Formula; Symmetry; Method; Density of states within about 0.2 eV of the Fermi level [states/eV per atom]
NiZr3; Cmcm, #63; DFT-HSE06; 0.825